Calculated properties

With r²SCAN+D3(BJ), we obtain for Sn2SiGeO8 in Pmmm (+0.5% uniaxial strain along [100]) an electron band mass of 0.25 m₀.
Calculations on ordered Sn0.5Si0.5O2 in No. 9 (uniaxial strain ε = -1.2% along [010]) with GGA-PBEsol yield an electron band mass of 0.53 m₀.
Calculations on double perovskite Cs2CuBiCl6 with optB88-vdW yield an electron band mass of 0.38 m₀.
With GGA-PBEsol, we obtain for Pb2HfZrO6 in No. 225 an electron band mass of 0.26 m₀.
Calculations on Pb2BiTaO6 in No. 38 with DFT-LDA yield an electron band mass of 0.54 m₀.
With GGA-PBE, we obtain for YAl5N6 in No. 156 (under biaxial strain of +1.5% in the (11-20) plane) an electron band mass of 0.35 m₀.
Calculations on Sc2ZnSiO6 in No. 14 with DFT-LDA yield an electron band mass of 2.11 m₀.
Calculations on Cs3TiF7 in No. 127 (under biaxial strain of -1.2% in the (001) plane) with GGA-PBE (remark: doubtful) yield an electron band mass of 8.75 m₀.
Calculations on YGaAlN3 in No. 12 (lattice fixed to that of YScAlN3) with GGA-PBEsol (remark: doubtful) yield an electron band mass of 0.45 m₀.
With PBEsol+D3, we obtain for ordered InSe0.75S0.25 in No. 156 an electron band mass of 0.08 m₀.
With GGA-PBEsol, we obtain for CdZnTe2 in P-4m2 (-1.6% uniaxial strain along [001]) an electron band mass of 0.07 m₀.
With DFT-LDA, we obtain for MgZnGe2O6 in No. 146 an electron band mass of 0.27 m₀.
Calculations on K2NaCl3 in No. 139 ((001) plane strained biaxially by -3%, remaining dimensions unchanged) with WC yield an electron band mass of 0.44 m₀.
Calculations on sillimanite (Al2SiO5) (under biaxial strain of -0.8% in the (100) plane) with r2SCAN meta-GGA yield an electron band mass of 0.43 m₀.
With DFT-LDA, we obtain for Ge2CO6 in C222 an electron band mass of 0.54 m₀.
Calculations on layered lithium niobite with GGA-PBEsol (remark: doubtful) yield an electron band mass of 1.69 m₀.
With PBEsol+D3(BJ), we obtain for MgCdHgSe3 in No. 156 an electron band mass of 0.05 m₀.
With PBE+D3(BJ), we obtain for BaSr2MgGe2O8 in No. 164 (under biaxial strain of -3% in the (0001) plane) an electron band mass of 0.39 m₀.
Calculations on ordered Ge0.25Si0.75O2 in No. 10 (under biaxial strain of +2% in the (001) plane) with DFT-LDA yield an electron band mass of 0.41 m₀.
Calculations on NaLiVNbS6 in No. 146 with GGA-PBE (remark: doubtful) yield an electron band mass of 1.73 m₀.
Calculations on Cs2SiTe4 in No. 2 with PBE+D3(BJ) yield an electron band mass of 0.70 m₀.
Calculations on MgCd2Te3 in No. 156 (uniaxial strain ε = -2.4% along [11-20]) with GGA-PBEsol yield an electron band mass of 0.09 m₀.
With GGA-PBEsol, we obtain for ZrSn3S8 in No. 166 an electron band mass of 0.43 m₀.
Calculations on Sc2GaAl3N6 in No. 8 (uniaxial strain ε = +0.5% along [100]) with GGA-PBEsol yield an electron band mass of 0.43 m₀.